1. TbNiGe (Pnma): r2SCAN meta-GGA shear modulus 61 GPa, Young's modulus 156 GPa